Computed values

## diffusion of subsurface C toward the Ru(10-11) surface, 1.5 C/nm², most stable site at 2.15–4.3 Å depth → most stable site at depth ≤ 2.15 Å
rev-vdW-DF2 + harmonic transition-state theory results
remark: this method missed its lab check
log10 of the rate constant in s⁻¹ (200 °C): -4.3
log10 of the rate constant in s⁻¹ (300 °C): -1.2
log10 of the rate constant in s⁻¹ (400 °C): 0.9